We ran SevenNet-l3i5 (machine-learned potential) on In$_{5}$Sc$_{3}$N$_{8}$ (#81) and found that its lowest zone-centre optic mode frequency (negative when imaginary) is 88.78 1/cm.